First-principles data

According to r2SCAN, the (110) surface of TaNb2Mo2 (space group I4/mmm) has an adsorption energy of intact H₂O (r²SCAN) of -0.68 eV.